First-principles data

1. ScCoGa (No. 62): r2SCAN meta-GGA total magnetic moment per atom 0.0 μ_B/atom
2. N2S3O2 (No. 4): r2SCAN+rVV10 total magnetic moment per atom 0.0 μ_B/atom
3. Mn2TlP2 (No. 139): r2SCAN meta-GGA total magnetic moment per atom 0.0 μ_B/atom
4. FeGe2 (No. 140): r2SCAN meta-GGA total magnetic moment per atom 0.0 μ_B/atom
5. NaBa2RhO6 (Imm2): r2SCAN meta-GGA total magnetic moment per atom 0.0 μ_B/atom
6. Cu3Mg5O8 (No. 49): r2SCAN meta-GGA total magnetic moment per atom 0.0 μ_B/atom
7. ordered Rb0.25Li0.75Br (No. 31): DFT (PBE) total magnetic moment per atom 0.0 μ_B/atom
8. SnIr4Te7 (R3): optB86b-vdW total magnetic moment per atom 0.0 μ_B/atom
9. MgSn2F6 (No. 31): r2SCAN meta-GGA total magnetic moment per atom 0.0 μ_B/atom
10. Cr2Be3Si (No. 194): r2SCAN meta-GGA total magnetic moment per atom 0.0 μ_B/atom
11. Zn2SnSe4 (No. 111): HSE06 hybrid DFT total magnetic moment per atom 0.0 μ_B/atom
12. ordered Ta1.5Nb0.5GaC (No. 156): r2SCAN meta-GGA total magnetic moment per atom 0.0 μ_B/atom
13. Na2AuBi (No. 216): r2SCAN meta-GGA total magnetic moment per atom 0.0 μ_B/atom
14. PbCl2-type BaBrCl (Pnma): r2SCAN0 total magnetic moment per atom 0.0 μ_B/atom
15. La(OH)3 (No. 44): r2SCAN+D4 total magnetic moment per atom 0.0 μ_B/atom
16. Ca4Mn4ScO11 (No. 1): r2SCAN+U total magnetic moment per atom 0.0 μ_B/atom
17. CuVO3 (No. 63): r2SCAN meta-GGA total magnetic moment per atom 0.0 μ_B/atom
18. NaNi4O4F (I4/mmm): r2SCAN+rVV10 total magnetic moment per atom 0.0 μ_B/atom
19. CaPt(CN)2 (No. 38): r2SCAN meta-GGA total magnetic moment per atom 0.0 μ_B/atom
20. RbTlLuF5 (No. 20): DFT (PBE) total magnetic moment per atom 0.0 μ_B/atom
21. VNiAs2 (No. 62): r2SCAN meta-GGA total magnetic moment per atom 0.0 μ_B/atom
22. Li2NiSi3 (No. 194): r2SCAN meta-GGA total magnetic moment per atom 0.0 μ_B/atom
23. Th2ONTe2 (No. 71): r2SCAN meta-GGA total magnetic moment per atom 0.0 μ_B/atom
24. CsGaCl4 (No. 11): optB86b-vdW total magnetic moment per atom 0.0 μ_B/atom
25. RbInO2 (No. 166): r2SCANh total magnetic moment per atom 0.0 μ_B/atom
26. RbIO3 (R3m): DFT (PBE) total magnetic moment per atom 0.0 μ_B/atom
27. Li5CrCl8 (No. 65): r2SCAN+U (remark: the magnetic order is undecided) total magnetic moment per atom 0.2 μ_B/atom
28. MgNi2B2 (No. 139): r2SCAN meta-GGA total magnetic moment per atom 0.0 μ_B/atom
29. ordered CuGa0.5Al0.5S2 (No. 112): r2SCAN meta-GGA total magnetic moment per atom 0.0 μ_B/atom
30. V5Ni4P4 (No. 87): DFT (PBE) total magnetic moment per atom 0.0 μ_B/atom
31. Zn3CoO4 (No. 156): r2SCAN meta-GGA total magnetic moment per atom 0.0 μ_B/atom
32. KHP2O6 (C2): r2SCAN meta-GGA total magnetic moment per atom 0.0 μ_B/atom